Calculated properties

MoPt2-type VPt2 in Immm, -2.25% biaxial strain in the (010) plane by WC => calculated band gap Eg 0.00 eV
VWCN in P3m1, no. 156, uniaxially strained by +1.6% along [11-20] by HSE06 hybrid DFT => calculated band gap Eg 0.00 eV
Cd3Hg2S5 in I-4m2, no. 119 by DFT (PBEsol) (remark: without LO-TO splitting) => maximum zone-center phonon frequency (no LO-TO splitting) 280 cm⁻¹
scandium orthotantalate in Pnc2, no. 30 by MACE-MPA-0+D3(BJ) (machine-learned potential) (remark: without LO-TO splitting) => maximum zone-center phonon frequency (no LO-TO splitting) 840 cm⁻¹